Calculated properties

cubic HfO2 [Fm-3m] / SCAN (remark: doubtful: it includes the strain energy of another functional's geometry) / relative energy vs. the Pca21 polymorph 68.29 meV/atom